Simulation summary

crystal; case; theory; remark; result
zinc-blende GaAs; point defect Bi_Ga, neutral, defect concentration 1 × 10²⁰ cm⁻³; PBEsol (partly with r2SCAN force constants) + T-matrix and Boltzmann transport; "the same calculation in r2SCAN missed its lab check; from a small supercell, whose images affect the defect strongly"; "lattice thermal conductivity at 300 K (with only the defect's mass change) 21.4 W/(m K); lattice thermal conductivity at 300 K (with only the defect's force-constant change) 18.9 W/(m K)"
MoI on the (110) surface of molybdenum precovered with 10.7 nitrogen atoms per nm²; surface cell area 1.12 nm²; RPBE//rev-vdW-DF2; "the same calculation in rev-vdW-DF2 missed its lab check on clean surfaces; the layer rearranges into a lower form than its reference"; formation energy (against Mo(s), HI(g) and H2(g)) -1.91 eV